Calculated properties

formula & system & functional & remark & infrared intensity (per cell, field normal to the surface) [km/mol] \\
\hline
α-cristobalite SiO2(101) with 4.9 single silanols per nm² & band of the bend of OH bonded to Si (the higher in wavenumber of 2 such; one mode per cell) at the reacting site after the step Mg-O-H* + Hf(NMe2)4 → Mg-O-Hf(NMe2)3* + HNMe2 (earlier: MgCp2 binds at O-H and loses Cp as CpH, then H2O replaces the grafted group's Cp with OH, releasing CpH), 1.6 nm² cell & GGA-PBEsol & not checked against measurements; the product may have lower forms & 24 \\